Simulation summary

| Compound | System | Method | Remark | d_min(Ru-Si) at the Ru solute [Å] | d_min(Ru-W) at the Ru solute [Å] | QTAIM charge of the Ru solute [e] | Hirshfeld magnetic moment of the ruthenium solute [μ_B] | V_Vor(Ru solute) [Å³] |
|---|---|---|---|---|---|---|---|---|
| Ru substituted for W at the coincidence interface of tetragonal WSi2(110) and the Si-terminated 3C-SiC(111) surface | ground-state solute site, one solute per 0.71 nm² of interface, lattice-matched at 4:9 surface cells with a 0.2° twist, SiC strained by -1.7% and -2.5% | r²SCAN | an idealized interface, with no sites tried inside the SiC | 2.46 | 3.07 | -0.91 | 0.00 | 13.4 |